| Crystal | Space group | System | Theory | Result |
|---|---|---|---|---|
| OSSi | C2221, orthorhombic | - | vdW-DF-cx | ΔEf -1.63 eV atom⁻¹ |
| Be2MgPt2 | P42/mnm, tetragonal | (210) face | DFT (PBEsol) | specific surface energy 1.69 J/m^2 |